Computed values

| Compound | Symmetry | Functional | Calculated direct band gap [eV] |
|---|---|---|---|
| GaScN2 | P3m1 | GW (G₀W₀@PBE) | 3.024 |